At the HISS level, a ruthenium interstitial defect in monoclinic hafnium(IV) oxide [No. 14] (overall spin moment 0 μB when the defect charge is 0, 1 μB when it is -1, metastable arrangement when it is 0) (remark: one charge is never the lowest (negative U)) shows a ΔQ in the one-dimensional configuration coordinate diagram (0/-1) of 4.38 amu^½ Å and a ΔR_max between charge states 0 and -1 of 0.53 Å.
At the HSE06 ΔSCF on r2SCAN+rVV10 geometries level, a C atom (bonded to 3 H and C; one of 2 alike) of gaseous diethoxy(methyl)silane (SiHMe(OEt)2) (single molecule in vacuum) shows a C 1s BE (vs. E_vac, one-point calibration to experiment) of 290.63 eV and a XPS chemical shift of C 1s vs. C bonded to 4 H in CH4(g) of -0.21 eV.
At the r2SCAN+rVV10 level, H/Al(110) with 13.3 H atoms nm⁻² adsorbed on the originally clean surface (0.90 nm² surface cell) (remark: a rebuilt layer, which a real surface needn't reach; from a provisional projection) shows a baseline mean ICOHP per surviving Al–Al back bond, prior to modification, surface Al that goes on to bond 1 added H of -1.96 eV and an ICOHP_avg,after of retained Al–Al back bonds for surface Al coordinated by 1 added H of -1.89 eV.
At the RPBE//rev-vdW-DF2 level, the loss of one H atom from adsorbed CH3CH to the Mo(111) surface, leaving CH3C* and H* shows a barrier height from the adsorbed reactant to the transition state of 0.42 eV.
At the HSE06 on r2SCAN geometries level, an In atom (with a share of the trapped electrons; neighbours O at 2.15, 2.25, 2.31 and 2.47 Å; nearest metal In at 3.02 Å; 2.59 Å from the defect) at interstitial H (charge -1; as a hydroxyl; nearest metals Zn at 2.3 Å, In at 2.5 Å, In at 2.6 Å, In at 2.7 Å and In at 2.9 Å) in a-InGaZnO4 (cooling rate 270 K/ps) (remark: such values missed their lab check, which had only other elements; a learned potential made the glass; metals trap two of the electrons, and in HSE06 such forms are almost never as stable as charge +1) shows a ¹¹⁵In quadrupolar coupling constant C_Q of -271 MHz and a η (EFG) of 0.45.
According to r2SCAN-D4//ωB97X-D3(BJ), the gas-phase dissociative ionization e⁻ + GeHEt3 → GeHEt2 + C2H5⁺ + 2 e⁻ (remark: not checked against measurements) has a thermochemical onset at 0 K of 11.22 eV.
At the ωB97M-V//ωB97X-D3(BJ) level, the metathesis reaction RhCl(PF3)2(g) + SiH3N(CH3)2(g) → Rh(N(CH3)2)(PF3)2(g) + SiH3Cl(g) (remark: not checked against measurements) shows a H(products) − H(reactants) at 298 K of 34.1 kJ mol⁻¹, a molar Gibbs energy change on reaction at 100 °C and a pressure of 1 bar of 41.6 kJ mol⁻¹, a molar Gibbs energy change on reaction at 200 °C and a pressure of 1 bar of 43.9 kJ mol⁻¹, a molar Gibbs energy change on reaction at 300 °C and a pressure of 1 bar of 46.2 kJ mol⁻¹ and a molar Gibbs energy change on reaction at 400 °C and a pressure of 1 bar of 48.6 kJ mol⁻¹.
At the rev-vdW-DF2 level, adsorbed layer of F atoms on Si/Ti-terminated Ti5Si3(0001) (surface cell area 1.44 nm²) (remark: not checked against measurements; lies above a mixture of thinner and denser layers in rev-vdW-DF2; the program warned about an electronic state) shows an average formation energy per adsorbed species at 10.4 per square nanometre, relative to F2 in the gas phase of -4.10 eV.
At the PBE0-D3(BJ) level, the gas-phase reaction Al(OiPr)3 + NH3 → Al(NH2)(OiPr)2 + iPrOH shows an absolute wavenumber of the transition state's imaginary normal mode of 969 cm⁻¹, a RTS(N-H) for bond breaking of 1.413 Å, a RTS(Al-O) for bond breaking of 1.874 Å, a forming O-H bond length in the transition state of 1.143 Å and a forming Al-N bond length in the transition state of 1.901 Å.
According to r2SCAN on r2SCAN+rVV10 geometries, the reaction Si-O + H2O → Si-OH + H-O of one molecule with one Si-O bond in fluorine-doped silicate glass (SiOF) with 7 at% F (Si36F8O68 supercell) (single typical site: bond length 1.62 Å, Si under attack with 4 O neighbors, departing O with 2 Si neighbors and a bond angle of 150°) (remark: the same calculation in r2SCAN+rVV10 missed its lab check on reaction energies; the glass is a bond-switching model) has an energy of reaction from the separated gas molecule and glass, negative when energetically favored of 0.49 eV.
At the HSE06 hybrid DFT level, magnesium on the aluminum site in wurtzite aluminium nitride [No. 186] (charge 0, spin 1/2, about C3v symmetry, nucleus: Al with 4 N at 1.87 to 1.91 Å, 1.91 Å from the atom with the most spin, mean of 3 alike) (remark: the isotropic part lacks core polarization) shows a smallest-magnitude principal value of the ²⁷Al hyperfine tensor of -23.7 MHz, a ²⁷Al principal hyperfine constant Aii (middle in magnitude) of -26.4 MHz and an aluminum-27 A-tensor principal value with the largest magnitude of -27.4 MHz.
At the transition-state theory on optB88-vdW//r2SCAN+rVV10 level, RuO4 adsorbed on a full inhibitor layer of octylphosphonic acid (bound by OctPO3H2 + OH* → PC8H18O3* + H2O; 0.7 per nm²) on amorphous SiO2 with a methylated surface, used as a model of SiOCH, having 2.8 Si-CH3 and 1.4 OH per square nanometer (1.45 nm² supercell) (remark: not checked against measurements; one patch of a glass that a learned potential made; the slab may have a lower form; with estimated vibrations) shows an Arrhenius parameter Ea of molecular desorption at 250 °C of 0.37 eV, a log10(k_des/s⁻¹) for molecular desorption at 150 °C of 10.9, a log10(k_des/s⁻¹) for molecular desorption at 250 °C of 11.8 and a log10(k_des/s⁻¹) for molecular desorption at 350 °C of 12.4.